We ran RPBE on the fcc Rh(111) / 6 atomic planes of Ta-terminated anti-CdI2-type Ta2N(0001) / fcc Rh(111) junction (lowest layer named first, shared in-plane supercell holding 4:3:4 surface cells, peak strain 0.6%, angle between close-packed rows across the lower interface 30°, across the upper 30°, metal on both sides oriented alike) (remark: the same calculation in r2SCAN missed its lab check; an idealized interface) and found that its thermodynamic work of adhesion, upper rhodium on Ta2N is 4.95 J/m2.
We ran r²SCAN on the fcc Ir(111)/bcc Nb(110)/fcc Ir(111) trilayer with a spacer 4 atomic planes thick (lowest layer named first, shared in-plane supercell holding 6:5:6 surface cells, peak strain 0.8%, angle between close-packed rows across the lower interface 19°, across the upper 19°, metal on both sides oriented alike) (remark: this method missed its lab check; an idealized interface) and found that its work of adhesion between the Nb and the upper Ir is 5.32 J/m2.
When the junction with 4 atomic layers of NaCl-type TaC(001) sandwiched between bcc Mo(110) electrodes (written from the bottom layer up, lattice-matched with 7:5:7 surface cells, strains up to 0.8%, close-packed rows misoriented by 9° at the lower interface and 9° at the upper) is calculated with r²SCAN (remark: this method missed its lab check; an idealized interface), the thermodynamic work of adhesion, upper molybdenum on TaC is 3.31 J/m2.
When the hcp Ru(0001) / 1 atomic plane of bcc Ta(110) / hcp Ru(0001) junction (written from the bottom layer up, lattice-matched with 11:9:11 surface cells, strains up to 0.1%, close-packed rows misoriented by 5° at the lower interface and 5° at the upper) is calculated with RPBE (remark: the same calculation in r2SCAN missed its lab check; an idealized interface), the work of adhesion between the Ta and the upper Ru is 4.69 J/m2.
We ran r²SCAN on the hcp Ru(0001) / C40 VSi2(0001) junction (layers bottom-up, 3:1 surface cells, max. strain 1.7%, close-packed directions parallel) (remark: this method missed its lab check; an idealized interface) and found that its work of adhesion between the lower Ru and the upper VSi2 is 4.86 J/m2.
We ran RPBE on the coincidence interface of Ru(0001) with β-Si3N4(0001) (25:3 supercell match, relative rotation 30°, with the strain (2.6% and 2.6%) applied to Si3N4) (remark: the same calculation in r2SCAN missed its lab check; an idealized interface) and found that its adhesion energy is 1.97 J/m2.
We ran r²SCAN+rVV10 on the hcp Ru(0001) / one sheet of graphene / CsCl-type NiAl(110) junction (listed from the bottom up, matched at 15:18:8 surface cells, strained by up to 2.6%, each crystal's close-packed rows turned from the last one's by 18° then 19°, taking the sheet's zigzag rows) (remark: the same calculation in r2SCAN missed its lab check; an idealized interface; a lower structure may exist) and found that its work of adhesion (between the lower Ru and the graphene) is 0.62 J/m² and its work of adhesion (between the graphene and the upper NiAl) is 0.54 J/m².
We ran vdW-DF-cx on the bcc Mo(110) / one sheet of graphene / bcc W(110) junction (listed bottom to top, matched 8:11:8 in surface cells, largest strain 2.3%, twist angles 11° then 11° between close-packed rows of neighbouring layers, using the sheet's zigzag rows) (remark: the same calculation in r2SCAN missed its lab check; an idealized interface; a layer is distorted or partly rebuilt) and found that its work of adhesion (between the lower Mo and the graphene) is 1.63 J/m² and its work of adhesion (between the graphene and the upper W) is 1.35 J/m².
We ran PBEsol on the RuSi(110) (CsCl-type) / TaN(111) (rock-salt, 7 atomic layers, Ta-terminated) / RuSi(110) (CsCl-type) stack (written from the bottom layer up, lattice-matched with 8:11:8 surface cells, strains up to 3.6%, close-packed rows misoriented by 8° at the lower interface and 8° at the upper) (remark: the same calculation in r2SCAN missed its lab check; an idealized interface) and found that its adhesion work between TaN and the top RuSi is 4.42 J/m2.
When the fcc Al(111) / L12 Al3Sc(111) junction (layers bottom-up, 4:1 surface cells, max. strain 1.2%, close-packed directions parallel) is calculated with r²SCAN (remark: this method missed its lab check; an idealized interface), the work of adhesion between the lower Al and the upper Al3Sc is 2.08 J/m2.
When the coincidence interface of Rh(111) with Ta-terminated WC-type TaN(0001) (matched at 16:13 surface cells, rotated by 13.9°, TaN strained by 1.5% and 1.5%) is calculated with PBEsol (remark: the same calculation in r2SCAN missed its lab check; an idealized interface; its electronic or magnetic state is unsure), the adhesion energy is 5.98 J/m2.
When the fcc Ir(111)/bcc Ta(110)/fcc Ir(111) trilayer with a spacer 2 atomic planes thick (bottom-up layer order, 6:5:6 surface meshes in the common cell, largest strain 0.9%, in-plane misorientation of close-packed rows 19° between layers 1 and 2 and 19° between layers 2 and 3, twinned electrodes) is calculated with r²SCAN (remark: this method missed its lab check; an idealized interface), the work of adhesion between the Ta and the upper Ir is 5.83 J/m2.
We ran r²SCAN on the Al-terminated θ-CuAl2(110) / 3 atomic planes of Ta-terminated rock-salt TaN(111) / Al-terminated θ-CuAl2(110) junction (written from the bottom layer up, lattice-matched with 3:7:3 surface cells, strains up to 2.1%, close-packed rows misoriented by 17° at the lower interface and 17° at the upper) (remark: this method missed its lab check; an idealized interface; a layer is distorted or partly rebuilt) and found that its adhesion work between TaN and the top CuAl2 is 3.18 J/m2.
When the fcc Rh(111)/bcc W(110)/fcc Rh(111) trilayer with a spacer 4 atomic planes thick (bottom-up layer order, 6:5:6 surface meshes in the common cell, largest strain 2.6%, in-plane misorientation of close-packed rows 19° between layers 1 and 2 and 19° between layers 2 and 3, twinned electrodes) is calculated with PBEsol (remark: the same calculation in r2SCAN missed its lab check; an idealized interface), the work of adhesion between the W and the upper Rh is 5.50 J/m2.
When the hcp Ru(0001)/CrB-type ZrAl(001) interface (stacking from bottom to top, 8:3 coincidence cell, strain ≤ 2.8%, close-packed rows rotated by 9° from one crystal to the next) is calculated with r²SCAN (remark: this method missed its lab check; an idealized interface), the work of adhesion between the lower Ru and the upper ZrAl is 4.33 J/m2.
We ran RPBE on the hcp Ru(0001) / 4 atomic planes of fcc Rh(111) / hcp Ru(0001) junction (stacking listed from the bottom, up to 0.4% strain, close-packed rows aligned) (remark: the same calculation in r2SCAN missed its lab check; an idealized interface) and found that its work of adhesion between the Rh and the upper Ru is 4.24 J/m2.